DFT results

MoWTe4 (C2/m) (-1.5% uniaxial strain along [010], other dimensions held) was studied in optB88-vdW, where its calculated electronic band gap equals 0.77 eV.